Computed values

Within LAK on r2SCAN geometries, an O atom (bonded to 3 In; 2.11 Å from the defect) at an O vacancy (charge +2; the missing O was bonded to 2 In and 1 Zn; nearest metals Zn at 1.7 Å, In at 2.5 Å, In at 2.6 Å, In at 3.4 Å and In at 3.5 Å) in amorphous multicomponent oxide with In, Ga and Zn cations in a mole ratio of 10:1:1 (remark: such values missed their lab check; a learned potential made the glass) is found to have a nuclear quadrupole coupling constant C_Q of ¹⁷O of -3.04 MHz. Within LAK on r2SCAN geometries, an O atom (bonded to 3 In and 1 Zn; 2.92 Å from the defect) at an O vacancy with one H 2.8 Å away (charge -1; as H on metal; the missing O was bonded to 2 In and 1 Zn; the metals nearest to the vacant site are In at 1.8 Å, Zn at 1.9 Å, In at 2.5 Å, Zn at 2.7 Å and In at 3.6 Å) in In-Zn-O in the amorphous phase (In:Zn at. ratio 5:1) (remark: such values missed their lab check; a learned potential made the glass; it may ionize in a larger cell; metals trap two of the electrons, and in HSE06 such forms are almost never as stable as charge +1) is found to have a nuclear quadrupole coupling constant C_Q of ¹⁷O of -2.47 MHz. An O atom (bonded to 2 Ga and 1 Zn; 3.08 Å from the defect) at an O vacancy (charge +2; the missing O was bonded to 3 Ga; nearest metals Ga at 2.0 Å, Ga at 2.5 Å, Ga at 3.1 Å, Ga at 3.5 Å and Ga at 3.5 Å) in Ga-Zn-O in the amorphous phase (Ga:Zn at. ratio 2:1) was studied in r2SCAN (remark: such values missed their lab check; a learned potential made the glass), where its nuclear quadrupole coupling constant C_Q of ¹⁷O equals 6.03 MHz and its electric-field-gradient (EFG) asymmetry η equals 0.29. Within LAK on r2SCAN geometries, an O atom (bonded to 4 Zn; 3.09 Å from the defect) at interstitial H (charge -1; as a hydroxyl; nearest metals Zn at 2.4 Å, Zn at 2.6 Å, Zn at 2.7 Å, Zn at 2.7 Å and Zn at 2.7 Å) in Ga-Zn-O in the amorphous phase (Ga:Zn at. ratio 1:5) (remark: such values missed their lab check; a learned potential made the glass; metals trap two of the electrons, and in HSE06 such forms are almost never as stable as charge +1; includes a lasting rearrangement of the glass) is found to have a nuclear quadrupole coupling constant C_Q of ¹⁷O of -2.34 MHz. An O atom (bonded to 2 Ga and 1 Zn; 3.61 Å from the defect) at interstitial H (charge -1; as a hydroxyl; nearest metals Ga at 2.4 Å, Zn at 2.5 Å, Zn at 2.5 Å, Ga at 2.8 Å and Ga at 3.0 Å) in Ga-Zn-O in the amorphous phase (Ga:Zn at. ratio 1:1) was studied in LAK on r2SCAN geometries (remark: such values missed their lab check; a learned potential made the glass; metals trap two of the electrons), where its nuclear quadrupole coupling constant C_Q of ¹⁷O equals 3.98 MHz. Within LAK on r2SCAN geometries, an O atom (bonded to 3 Ga; 3.01 Å from the defect) at an O vacancy (charge +2; the missing O was bonded to 3 Ga; nearest metals Ga at 1.8 Å, Ga at 2.4 Å, Ga at 2.6 Å, Ga at 2.9 Å and Ga at 3.3 Å) in Ga-Zn-O in the amorphous phase (Ga:Zn at. ratio 5:1) (remark: such values missed their lab check; a learned potential made the glass; includes a lasting rearrangement of the glass) is found to have a nuclear quadrupole coupling constant C_Q of ¹⁷O of 6.63 MHz. Within HSE06 on r2SCAN geometries, an O atom (bonded to 2 In and 2 Ga; 3.41 Å from the defect) at an O vacancy (charge +2; the missing O was bonded to 1 In and 2 Ga; nearest metals Ga at 2.1 Å, Ga at 2.4 Å, Ga at 2.8 Å, In at 3.2 Å and Ga at 3.4 Å) in In-Ga-O in the amorphous phase (In:Ga at. ratio 1:2) (remark: such values missed their lab check; a learned potential made the glass; includes a lasting rearrangement of the glass) is found to have a nuclear quadrupole coupling constant C_Q of ¹⁷O of -3.31 MHz. Within r2SCAN, an O atom (bonded to 1 Ga and 2 Zn; 3.83 Å from the defect) at an O vacancy with one H 3.8 Å away (charge -1; as H on metal; the missing O was bonded to 2 Ga and 1 Zn; the metals nearest to the vacant site are Zn at 1.7 Å, Ga at 1.8 Å, Zn at 2.1 Å, Zn at 2.4 Å and Zn at 2.8 Å) in amorphous Ga-Zn oxide (Ga:Zn = 1:2) (remark: such values missed their lab check; a learned potential made the glass; metals trap two of the electrons, and in HSE06 such forms are almost never as stable as charge +1) is found to have a nuclear quadrupole coupling constant C_Q of ¹⁷O of -2.41 MHz and an electric-field-gradient (EFG) asymmetry η of 0.75. An O atom (bonded to 3 In; 3.75 Å from the defect) at an O vacancy (charge +2; the missing O was bonded to 3 In; nearest metals In at 2.2 Å, In at 2.4 Å, In at 2.6 Å, In at 3.0 Å and In at 3.4 Å) in glassy In$_2$O$_3$ was studied in r2SCAN (remark: such values missed their lab check; a learned potential made the glass), where its nuclear quadrupole coupling constant C_Q of ¹⁷O equals 3.37 MHz and its electric-field-gradient (EFG) asymmetry η equals 0.49. Within LAK on r2SCAN geometries, an O atom (bonded to 1 In and 2 Ga; 3.20 Å from the defect) at an O vacancy holding two H (charge 0; as two H on metals; the missing O was bonded to 3 Ga; nearest metals Ga at 2.1 Å, Ga at 2.3 Å, Ga at 2.9 Å, Zn at 3.0 Å and Ga at 3.2 Å) in amorphous multicomponent oxide with In, Ga and Zn cations in a mole ratio of 1:4:1 (remark: such values missed their lab check; a learned potential made the glass; includes a lasting rearrangement of the glass) is found to have a nuclear quadrupole coupling constant C_Q of ¹⁷O of 5.57 MHz. An O atom (bonded to 1 In and 2 Ga; 2.35 Å from the defect) at an O vacancy holding one H (charge -1; as H on metal; the missing O was bonded to 2 In, 1 Ga and 1 Zn; nearest metals In at 1.7 Å, Ga at 2.0 Å, In at 2.4 Å, Zn at 2.7 Å and Zn at 3.4 Å) in amorphous InGaZnO4 of low density (4.75 g/cm³) was studied in r2SCAN (remark: such values missed their lab check; a learned potential made the glass; it may ionize in a larger cell; metals trap two of the electrons, and in HSE06 such forms are almost never as stable as charge +1), where its nuclear quadrupole coupling constant C_Q of ¹⁷O equals -5.76 MHz and its electric-field-gradient (EFG) asymmetry η equals 0.64. An O atom (bonded to 2 In and 1 Ga; 3.67 Å from the defect) at an O vacancy (charge +2; the missing O was bonded to 1 In and 2 Ga; nearest metals In at 2.3 Å, Ga at 2.3 Å, Ga at 2.4 Å, In at 2.9 Å and In at 3.4 Å) in amorphous multicomponent oxide with In, Ga and Zn cations in a mole ratio of 3:2:1 was studied in HSE06 on r2SCAN geometries (remark: such values missed their lab check; a learned potential made the glass; includes a lasting rearrangement of the glass; the sign means little, as η is near 1), where its nuclear quadrupole coupling constant C_Q of ¹⁷O equals 2.98 MHz. An O atom (bonded to 4 Zn; 3.35 Å from the defect) at interstitial H (charge +1; as a hydroxyl; nearest metals Zn at 2.4 Å, Zn at 2.5 Å, In at 2.6 Å, In at 2.9 Å and Zn at 2.9 Å) in In-Zn-O in the amorphous phase (In:Zn at. ratio 1:3) was studied in r2SCAN (remark: such values missed their lab check; a learned potential made the glass; includes a lasting rearrangement of the glass), where its nuclear quadrupole coupling constant C_Q of ¹⁷O equals 2.81 MHz and its electric-field-gradient (EFG) asymmetry η equals 0.73. An O atom (neighbours Zn at 1.86 Å (which has 3 O), Zn at 1.93 Å (4 O), Zn at 1.94 Å (4 O); 3.38 Å from the defect) at an O vacancy with one H 3.9 Å away (charge -1; as H on metal; the missing O was bonded to 2 In and 1 Zn; the metals nearest to the vacant site are Ga at 1.1 Å, Zn at 1.8 Å, Zn at 2.0 Å, In at 3.3 Å and Zn at 3.4 Å) in amorphous multicomponent oxide with In, Ga and Zn cations in a mole ratio of 3:1:1 was studied in r2SCAN (remark: such values missed their lab check; a learned potential made the glass; it may ionize in a larger cell; metals trap two of the electrons, and in HSE06 such forms are almost never as stable as charge +1), where its nuclear quadrupole coupling constant C_Q of ¹⁷O equals 3.75 MHz and its electric-field-gradient (EFG) asymmetry η equals 0.32. Within r2SCAN, an O atom (bonded to 3 Ga; 2.79 Å from the defect) at an O vacancy (charge +2; the missing O was bonded to 2 Ga; nearest metals Ga at 2.7 Å, Ga at 2.7 Å, Ga at 2.9 Å, Ga at 2.9 Å and Ga at 3.4 Å) in In-Ga-O in the amorphous phase (In:Ga at. ratio 1:5) (remark: such values missed their lab check; a learned potential made the glass; includes a lasting rearrangement of the glass) is found to have a nuclear quadrupole coupling constant C_Q of ¹⁷O of 5.90 MHz and an electric-field-gradient (EFG) asymmetry η of 0.53. An O atom (bonded to 4 Zn at 1.93 to 2.04 Å) in In-Zn-O in the amorphous phase (In:Zn at. ratio 1:5) (melt-quench model no. 4, without defects) was studied in r2SCAN with semicore states (remark: such values missed their lab check; a learned potential made the glass), where its nuclear quadrupole coupling constant C_Q of ¹⁷O equals -2.30 MHz. Within r2SCAN, an O atom (bonded to 1 In, 1 Ga and 2 Zn; 3.20 Å from the defect) at an O vacancy holding one H (charge -1; as H on metal; the missing O was bonded to 2 In, 1 Ga and 1 Zn; nearest metals Zn at 2.0 Å, In at 2.2 Å, In at 2.3 Å, Ga at 2.5 Å and Ga at 3.3 Å) in amorphous multicomponent oxide with In, Ga and Zn cations in a mole ratio of 4:1:1 (remark: such values missed their lab check; a learned potential made the glass; it may ionize in a larger cell; metals trap two of the electrons, and in HSE06 such forms are almost never as stable as charge +1; the sign means little, as η is near 1) is found to have a nuclear quadrupole coupling constant C_Q of ¹⁷O of 2.37 MHz and an electric-field-gradient (EFG) asymmetry η of 0.99. Within r2SCAN, an O atom (bonded to 3 In and 1 Zn; 3.57 Å from the defect) at an O vacancy holding one H (charge -1; as H on metal; the missing O was bonded to 1 In and 3 Zn; nearest metals Zn at 2.2 Å, Zn at 2.2 Å, Zn at 2.2 Å, In at 2.3 Å and Zn at 2.7 Å) in In-Zn-O in the amorphous phase (In:Zn at. ratio 1:1) (remark: such values missed their lab check; a learned potential made the glass; it may ionize in a larger cell; metals trap two of the electrons, and in HSE06 such forms are almost never as stable as charge +1) is found to have a nuclear quadrupole coupling constant C_Q of ¹⁷O of 2.17 MHz and an electric-field-gradient (EFG) asymmetry η of 0.30. An O atom (bonded to 2 Ga and 1 Zn; to 1 Ga and 2 Zn without the defect; 3.13 Å from the defect) at interstitial H (charge -1; as H on metal; nearest metals Ga at 1.6 Å, In at 2.2 Å, Zn at 2.6 Å, Zn at 2.7 Å and Ga at 3.6 Å) in amorphous multicomponent oxide with In, Ga and Zn cations in a mole ratio of 1:1:2 was studied in r2SCAN (remark: such values missed their lab check; a learned potential made the glass; usually not the lowest form at this charge; includes a lasting rearrangement of the glass), where its nuclear quadrupole coupling constant C_Q of ¹⁷O equals 5.56 MHz and its electric-field-gradient (EFG) asymmetry η equals 0.52. Within r2SCAN, an O atom (bonded to 3 In and 1 Ga; 2.90 Å from the defect) at interstitial H (charge -1; as H on metal; nearest metals In at 1.9 Å, In at 1.9 Å, Ga at 2.3 Å, In at 3.2 Å and Ga at 3.3 Å) in In-Ga-O in the amorphous phase (In:Ga at. ratio 2:1) (remark: such values missed their lab check; a learned potential made the glass; usually not the lowest form at this charge) is found to have a nuclear quadrupole coupling constant C_Q of ¹⁷O of 1.89 MHz and an electric-field-gradient (EFG) asymmetry η of 0.69. An O atom (bonded to 3 In and 1 Zn; 2.59 Å from the defect) at interstitial H (charge -1; as H on metal; nearest metals In at 1.9 Å, In at 2.5 Å, In at 2.5 Å, Zn at 2.5 Å and Ga at 2.7 Å) in amorphous multicomponent oxide with In, Ga and Zn cations in a mole ratio of 2:1:3 was studied in LAK on r2SCAN geometries (remark: such values missed their lab check; a learned potential made the glass; usually not the lowest form at this charge), where its nuclear quadrupole coupling constant C_Q of ¹⁷O equals 1.29 MHz. Within HSE06 on r2SCAN geometries, an O atom (bonded to 1 In, 1 Ga and 1 Zn; 3.43 Å from the defect) at an O vacancy (charge 0; the missing O was bonded to 1 In and 2 Ga; nearest metals In at 1.3 Å, Ga at 1.8 Å, Ga at 2.4 Å, In at 3.3 Å and Zn at 3.5 Å) in amorphous multicomponent oxide with In, Ga and Zn cations in a mole ratio of 2:3:1 (remark: such values missed their lab check; a learned potential made the glass) is found to have a nuclear quadrupole coupling constant C_Q of ¹⁷O of 4.84 MHz. Within HSE06 on r2SCAN geometries, an O atom (bonded to 1 In, 1 Ga and 2 Zn; 3.26 Å from the defect) at an O vacancy (charge +2; the missing O was bonded to 2 Ga and 1 Zn; nearest metals Ga at 1.9 Å, Zn at 2.1 Å, Ga at 2.6 Å, Ga at 3.2 Å and Zn at 3.3 Å) in amorphous multicomponent oxide with In, Ga and Zn cations in a mole ratio of 1:3:2 (remark: such values missed their lab check; a learned potential made the glass) is found to have a nuclear quadrupole coupling constant C_Q of ¹⁷O of 3.90 MHz. Within HSE06 on r2SCAN geometries, an O atom (bonded to 2 In and 2 Zn; 3.45 Å from the defect) at interstitial H (charge +1; as a hydroxyl; nearest metals Zn at 2.4 Å, Zn at 2.4 Å, In at 2.6 Å, Ga at 2.7 Å and In at 2.9 Å) in amorphous In-Ga-Zn oxide (In:Ga:Zn = 5:1:6) (remark: such values missed their lab check; a learned potential made the glass) is found to have a nuclear quadrupole coupling constant C_Q of ¹⁷O of 3.05 MHz.